Calculations on AlSiP (Pmn21, no. 31) with r2SCAN yield an electronic part of the relative permittivity at the r²SCAN level of 8.92.